At the RPBE on rescaled r2SCAN geometries level, a freestanding (10$\bar{1}$1) thin film (t = 0.78 nm) of hexagonal TaSi$_{2}$ in P6$_{2}$22, #180 (20 atomic planes, both surfaces truncated at the Si plane 0.67 Å above the next Si plane, current in the [11$\bar{2}$$\bar{3}$] direction at 300 K) (remark: not checked against measurements) shows a G$_{ball}$/W (ΔE$_{F}$ = -0.2 eV) of 1.74 G₀/nm, a G$_{ball}$/W (ΔE$_{F}$ = -0.1 eV) of 1.54 G₀/nm, a G$_{ball}$/W (ΔE$_{F}$ = +0.1 eV) of 2.76 G₀/nm and a G$_{ball}$/W (ΔE$_{F}$ = +0.2 eV) of 3.44 G₀/nm.